1. bare AlN(10-10), ordered monolayer of the phosphonic acid C11H25O3P (R-PO(OH)2 → RPO3H* + H*, R = undecyl, H* on a surface anion): optB88-vdW on rev-vdW-DF2 geometries (remark: not checked against measurements; a small difference, which magnifies errors; at one density or more, protons moved, so the layer isn't quite the equation's product) differential reaction energy per molecule from 2.59 to 3.24 molecules/nm² (negative = favorable) -8.6 eV
2. S impurity at the bcc W Σ5 (310)[001] symmetric tilt GB, interstitial solute, 3.15×10¹⁴ atoms/cm²: PBEsol+SOC + Landauer transport (remark: the same calculation in r2SCAN missed its lab check on pure metals' clean boundaries; the solute changed the boundary's structure; the functionals differ widely on the added resistance; may not be converged) additional specific resistance due to the solute 0.19 fΩ m², RA product 1.43 fΩ m², 1 − T̄ (T̄ = mean electron transmission probability) 53.5 %, Landauer conductance per unit area 0.3754 ×10¹⁵ S/m²
3. reaction SiH3N(CH3)2* → SiH2N(CH3)2* + H* on Si-terminated CoSi2(111) precovered with 1.8 PF3 per nm², simulation cell of 1.12 nm² in the surface plane: harmonic transition-state theory on rev-vdW-DF2 (remark: this method missed its lab check on clean surfaces' barriers; any barrier to entering the layer is left out; may be too fast, as any rise to the separated fragments isn't counted) common logarithm of the reaction probability per surface collision from the gas phase at 300 °C, layer blocking not included -2.2
4. rutile SnO2(110), hydroxylated with 4.7 terminal OH/nm² and 4.7 bridging OH/nm², reaction O-InMe(dmp)* + H2O → O-In(OH)(dmp)* + CH4 (co-reactant's ligand exchange; following O-H* + InMe2(dmp) → O-InMe(dmp)* + CH4; the grafted In is bonded to two OH of the surface; dmp = 3-dimethylaminopropyl), 1.29 nm² slab cell: rev-vdW-DF2//r²SCAN+rVV10 (remark: not checked against measurements; sensitive to the slab's thickness) pre-reaction adsorption energy, negative when bound -0.68 eV, reaction energy ΔE, separated reactants → separated products -0.85 eV, reaction energy excluding product desorption (separated reactants to adsorbed products) -1.04 eV, desorption energy of the gaseous product 0.18 eV
5. ordered Ga0.25Al0.75P [No. 215], Cl_i, chemically ordered alloy, elemental reservoirs (Δμi = 0 for all species): r²SCAN with HSE06 band edges (remark: a lower state may be missing; not checked against measurements) midgap formation energy 2.19 eV, preferred defect charge q with the electron chemical potential at mid-gap 1 e
6. fluorinated anatase TiO2(101), with 5.2 terminal F and 5.2 bridging F per nm², after adsorbing 3.4 HF per nm², lateral cell area of 1.16 nm²: r²SCAN+rVV10 (remark: a rebuilt layer, which a real surface needn't reach) ⟨q_Bader⟩ before modification, lifted surface Ti bonded to 3 added F 2.42 e, average Bader charge after modification on lifted surface Ti bonded to 3 added F 2.48 e, mean length of the intact back bonds to F, O before the modification (lifted surface Ti bonded to 3 F of the added atoms) 1.979 Å, mean length of the intact back bonds to F, O after the modification (lifted surface Ti bonded to 3 F of the added atoms) 2.138 Å
7. non-polar orthorhombic (Pbcn) HfO2 with Y on 6.25% of the cation sites and compensating vacancies on 1.56% of the O sites, clamped to the polar phase's (111) plane at +3% biaxial strain, in its own lowest orientation, one quasi-random Hf30Y2O63 cell: HSE06 on r²SCAN+rVV10 geometries (remark: not checked against measurements) energy of the highest filled state with respect to the polar Pca2_1 film's, with the anions as the alignment reference -0.24 eV, ΔE_CBM vs polar Pca21 film (anion alignment) -0.20 eV
8. In2O3 (amorphous), O atom (bonded to 3 In; 2.64 Å from the defect) at interstitial H (charge -1; as H on metal; nearest metals In at 1.7 Å, In at 2.2 Å, In at 2.6 Å, In at 2.8 Å and In at 2.9 Å): DFT (r2SCAN) (remark: not checked against measurements; a learned potential made the glass; usually not the lowest form at this charge; without the cell's charged background, about 0.2 eV higher per unit of positive charge; with the core hole its sign may differ) ΔEB(O 1s, initial state) with respect to the pristine-film O average -0.06 eV, ΔEB(O 1s, initial state) with respect to the same site in the defect-free cell -0.28 eV
9. nickel monoaluminide (NiAl) [No. 221], solute Ir atoms, element-rich limits at μi = μi(pure element) or where a vacancy formation energy reaches zero, other compounds neglected: RPBE on r²SCAN geometries (remark: the same calculation in r2SCAN missed its lab check) Q (V_Ni mechanism, equilibrium, Ni-rich, from the most stable site) 4.12 eV, equilibrium Ea for Ni-vacancy-assisted diffusion from the ground-state site, Al-rich 3.08 eV
10. first transition state in the aqueous cleavage of the Si-N bond of Si(CH2SiH3)(OH)2-NHSiH3 (a cluster model of SiCN) by two HF, 3 further explicit waters, etchant at 1 mol/L, its parts already together, associative path; at this point: Si-F forms: ωB97M-V/SMD//B3LYP-D4 Wiberg bond index of the Si–N bond to the leaving group 0.54, q_IAO(central Si) 1.78 e, charge of the departing N atom in the intrinsic atomic orbital basis -0.95 e, Wiberg bond index of the forming Si–F bond 0.12
11. sphalerite zinc selenide, Rh_Zn: DD-RSH-CAM maximum stable charge state 1 e, lowest stable net charge -1 e
12. ordered Hf0.5Zr0.5O2 [No. 7], nearest-neighbor La_Hf–Ta_Hf pair, polar orthorhombic phase, Hf and Zr in alternate (001) planes, charge -1, spin 1/2, about C1 symmetry, nucleus: O with 1 Ta at 2.09 Å, 2 Zr at 2.13 to 2.26 Å and 1 Hf at 2.27 Å, 2.09 Å from the atom with the most spin: r²SCAN on HSE06 geometries ¹⁷O nuclear quadrupole coupling e²Qq/h -1.68 MHz, Voronoi spin population of the atom 0.023 electrons
13. amorphous indium-gallium oxide (1:2 In:Ga), O atom (bonded to 1 In and 2 Ga; 3.79 Å from the defect) at interstitial H (charge +1; as a hydroxyl; nearest metals Ga at 2.3 Å, Ga at 2.5 Å, Ga at 2.6 Å, In at 2.8 Å and In at 2.9 Å): DFT (r2SCAN) (remark: such values missed their lab check; a learned potential made the glass) ¹⁷O quadrupolar coupling constant C_Q 4.79 MHz, ηQ 0.35
14. cubic Y2O3 [Ia-3], Ge on Y's site, on the Y site with 6 O neighbours at a mean 2.28 Å, net spin 0 μB at charge +1 and 1 μB at charge 0: HISS (remark: one charge is never the lowest (negative U); one vibration describes it poorly; the host also self-traps holes; such values missed their lab check) emission FWHM at 0 K for hole capture in charge state 0 0.46 eV
15. amorphous indium-gallium oxide (1:5 In:Ga), Ga atom (bonded to 5 O; 3.59 Å from the defect) at an O vacancy holding one H (charge +1; as H on metal; the missing O was bonded to 3 Ga; nearest metals Ga at 1.8 Å, Ga at 2.0 Å, Ga at 2.1 Å, Ga at 3.1 Å and Ga at 3.6 Å): DFT (r2SCAN) (remark: not checked against measurements; a learned potential made the glass; without the cell's charged background, about 0.2 eV higher per unit of positive charge; with the core hole its sign may differ) ΔEB(Ga 1s, initial state) with respect to the pristine-film Ga average 0.10 eV, ΔEB(Ga 1s, initial state) with respect to the same site in the defect-free cell 0.13 eV
16. 1T-HfSe2 monolayer, free-standing, with one top-side Se point vacancy and one Pb atom: r²SCAN+rVV10 (remark: this method missed its lab check; may not be converged) transition-state energy for penetration relative to the free atom 1.08 eV, transition-state energy of through-layer migration, bulk lead as reference 4.18 eV, energy relative to an adatom on the pristine sheet at the transition state for passing through 2.93 eV